Computed values

Na3HF2 (P-3m1, no. 164) by PET-MAD-S 1.6 (machine-learned potential) (remark: without LO-TO splitting) -> top optical phonon 869 cm⁻¹
Sr2Mn2OTe2F2 (I4/mmm, no. 139), at the lattice parameters of Sr2Mn2OSe2F2 by PBEsol (remark: without LO-TO splitting) -> top optical phonon 391 cm⁻¹